CoPt7Ge4 in Pm, #6
functional: DFT (r2SCAN)
mean Co–neighbor distance (13 nearest neighbors): 2.866 Å
mean Pt–neighbor distance (13 nearest neighbors): 2.887 Å